First-principles data

Within transition-state theory on optB88-vdW//r²SCAN+rVV10, the reaction Mo(PhEt)2 → Mo(PhEt)* + PhEt (Mo(PhEt)2 = bis(ethylbenzene)molybdenum) on amorphous Al$_{2}$O$_{3}$ surface with an OH density of 7.2 nm⁻² (2.22 nm² cell, gas at 10 Pa) (remark: r2SCAN+rVV10 missed its lab check on sticking probabilities; a lower path may exist; one patch of a glass that a learned potential made; other bonds change too; the saddle may be that of another motion; the slab has a lower form; with estimated vibrations) is found to have a lg(k/s⁻¹) for the reaction starting from the adsorbed state, 250 °C of -8.3.
The reaction O-H* + RuCp2 → O-Ru(C5H5)* + CpH (RuCp2 = bis(cyclopentadienyl)ruthenium) on w-CoO(0001) with a bridging OH density of 5.7 × 10¹⁴ cm⁻² (Co native oxide model) (1.40 nm² cell, gas at 10 Pa) was studied in transition-state theory on optB88-vdW//r²SCAN+rVV10 (remark: r2SCAN+rVV10 missed its lab check on sticking probabilities; this method nearly closes the oxide's gap; with estimated vibrations), where its lg(k/s⁻¹) for the reaction starting from the adsorbed state, 250 °C equals -2.0.
Within transition-state theory on ωB97M-V//r²SCAN+rVV10, the reaction [C5H7O2]* + MoO2Cl2 → Cl* + [C5H7O2]MoO2Cl* at a full inhibitor layer of acetylacetone (enol) (bound by Hacac + OH* → C5H7O2* + H2O; 0.7 per nm²) on methylated amorphous SiO2 (a model of SiOCH), with 2.8 Si-CH3 and 1.4 OH per nm² (1.45 nm² cell, gas at 10 Pa) (remark: not checked against measurements; from a constrained structure, not a true saddle; one patch of a glass that a learned potential made; the slab may have a lower form; with estimated vibrations) is found to have a lg(k/s⁻¹) for the reaction starting from the adsorbed state, 400 °C of -3.0.
Within transition-state theory on optB88-vdW//r²SCAN+rVV10, the reaction imidazole → C3H3N2* + H* (by C-H scission, with the H going to the surface's N) on clean TiN(100) surface (1.16 nm² cell, gas at 10 Pa) (remark: r2SCAN+rVV10 missed its lab check on sticking probabilities; its electronic state is in doubt; with estimated vibrations) is found to have a lg(k/s⁻¹) for the reaction starting from the adsorbed state, 250 °C of 2.6.